DFT results

Q: What does LDA give for Te substituting for Po in Rb2PoBr6 (Fm-3m) (1 in 4) (remark: doubtful: it includes the strain energy of another functional's geometry)?
A: The substitution energy is 0.35 eV.

Q: What does PBEsol give for ScInAlN₃ (C2/c)?
A: The volume is 10.8 Å³/atom.